r²SCAN predicts that LiCo6P4 (space group P-6m2) has a total magnetic moment per atom of 0.00 Bohr magnetons per atom.
r²SCAN gives bismuth metasilicate (space group C2/c, #15) a total magnetic moment per atom of 0.00 Bohr magnetons per atom.
GGA-PBE predicts that Sc5 Tl3 (space group P6₃/mcm, #193) has a crystal density of 7.16 g/cm³, a cohesion energy of 3.60 eV/atom and a density of states at the Fermi level of 1.26 per eV per atom.
r²SCAN predicts that Co1 Mg1 Si1 (space group P4₁22, #91) (ISPIN = 1) has a formation energy from the elements of -0.22 eV/atom.